When a vertical heterostructure of bottom MoSe₂ (AbA), middle WSe₂ (BcB) and top MoSe₂ (CaC) monolayers (stacking order: bottom → top, anions: uppercase, in-plane lattices: strained to match) is calculated with optB86b-vdW (remark: not checked against measurements), the lattice constant a is 3.293 Å, the per-interface interlayer cohesive energy is 24.79 meV/Å^2, the potential step (top vacuum minus bottom vacuum) is -102.3 mV and the out-of-plane polarization P_2D (positive upward) is -0.906 pC/m.